Calculated properties

crystal & symmetry & case & method & remark & computed lowest direct bandgap [eV] & experimental value \\
\hline
ScGaAl₂N₄ & Pm & - & GW (G0W0@PBE) & - & 4.604 & - \\
MgO & Fm-3m & - & PBEsol & - & 4.650 & band gap = 7.8 eV (direct) \\
MgCd₃O₄ & Pm3̄m & - & r²SCAN & - & 1.705 & - \\
BaCa₂PAs & P4mm & (100) in-plane biaxial strain of +1.6% & PBEsol & - & 1.610 & - \\
CsAu₃PCl & P3m1 & - & HSE06@PBE & - & 1.227 & - \\
Ge₂BiSbTe₅ & Cm & - & HSE06 & doubtful: the gap is so narrow that the bands may be crossed or inverted & 0.405 & - \\
hexagonal gallium(III) nitride & - & - & HSE06+D3(BJ) & - & 2.972 & band gap = 3.39 eV (wurtzite, 298 K) \\
Ba₃ZrTi₂O₉ & Cmmm & ε_[100] = -3%, uniaxial & PBE & - & 2.002 & - \\
BeBrCl & Pbam & ε_[001] = -1%, uniaxial & LDA & - & 5.646 & - \\
Pb₂ZrTiO₆ (lead zirconate titanate 50/50) & P4/mmm & P = 3 GPa & HSE06 & - & 2.835 & - \\
GeHf₂N₄ & P2₁/m & - & PBEsol & - & 1.567 & - \\
GaSe (gallium(II) selenide) & - & two-dimensional structure & HSE03 & - & 2.598 & - \\
CaHfTa2O8 & P2 & -0.8% uniaxial strain along [001] & HSE06@PBE & - & 5.977 & - \\
HfZrSiGeTe₈ & - & two-dimensional structure, uniaxially strained by -1% along a shortest lattice vector & HSE06@PBE & - & 1.299 & - \\
Sr₆CN₂Te & P4/mmm & - & WC & doubtful: the gap is so narrow that the bands may be crossed or inverted & 0.106 & - \\
Tl₃AsSe₃ (thallium arsenic selenide) & R3m & - & WC & - & 0.203 & band gap = 1.3 eV \\
RbHgF₃ & Pm3̄m & (001) in-plane biaxial strain of +3% & HSE06@PBE & - & 4.634 & - \\
Pb₄Hg₄S₇Se & Cm & using the Pb₄Cd₄S₇Se cell parameters & HSE06@PBE & - & 1.816 & - \\
cubic calcium difluoride & - & - & HSEsol & - & 9.328 & smallest direct gap = 11.7 eV (fluorite, single crystal, Γ15-Γ1 interband transition, above exciton peak, reflection spectra) \\
NaCuBr₂ & R3̄m & - & PBEsol & - & 1.236 & - \\
InAlO₃ & C2/m & - & HSE06@PBE & - & 3.565 & - \\
YBi₂O₄Cl & P4/mmm & [001] axis strained by +2.25%, remaining dimensions unchanged & PBE & - & 1.798 & - \\
zincblende hafnium monocarbide & - & P = 4 GPa & rev-vdW-DF2 & - & 0.225 & - \\
Mg2SnBr6 & - & sheet, -0.8% biaxial strain in its plane & HSE03 & - & 3.858 & - \\
RbCuTiN₂ & P4̄m2 & ε_[100] = +3%, uniaxial & GW (G0W0@PBE) & - & 1.244 & - \\
Cs₂SnGeBr₃Cl₃ & Pmmm & +3% (001) biaxial strain, out-of-plane dimension fixed & PBEsol & - & 0.292 & - \\
Zn₄HfSiO₈ & I4̄ & - & r²SCAN & - & 3.095 & - \\
LaSiGeTaO₈ & I4̄m2 & (100) in-plane biaxial strain of +1.5% & PBEsol & - & 2.992 & - \\
wurtzite zinc(II) oxide & - & - & HSE06@PBE & - & 2.525 & band gap = 3.3 eV (adamantine, 300 K) \\
Li3PS4 & I-42m & -0.75% biaxial strain in the (110) plane & PBE & - & 2.787 & - \\
SbBN₂ & P3̄m1 & - & GLLB-SC & - & 3.044 & - \\
CaLa₂ZrO₆ & P2₁/c & - & HSE06@PBE & - & 5.201 & - \\